Simulation summary

crystal  case  theory  remark  H–C distance between the reacting atoms in the transition state [Å]  Ir–O distance between the reacting atoms in the transition state [Å]  minimum reacting O-H separation at the transition state among 3 [Å]  reacting oxygen–hydrogen distance at the transition state, longest of 3 [Å]  Ir–C distance between the reacting atoms in the transition state [Å]
a-SiO2 (4.1 OH/nm²)  reaction O-H* + Ir(MeCp)(chd) → O-Ir(MeCp)(chd·H)* (Ir(MeCp)(chd) = (1,3-cyclohexadiene)(methylcyclopentadienyl)iridium) at a full inhibitor layer of (dimethylamino)trimethylsilane (bound by SiMe3(NMe2) + H* → SiC3H9* + C2H7N; 2.8 per nm²), less one molecule per cell,, 1.45 nm² supercell  r²SCAN+rVV10  one patch of a glass that a learned potential made; the slab has a lower form  1.48  3.69  0.99  1.72  2.27